Computed values

Q: What does scalar-relativistic r2SCAN give for an isolated neutral B–Mn atom pair (positive sign corresponds to δ+ on Mn, lowest electronic state obtained)?
A: The dipole moment at a separation of 1.4 Å is 3.66 D, the dipole moment at a separation of 1.5 Å is 1.61 D and the dipole moment at a separation of 1.6 Å is 1.92 D.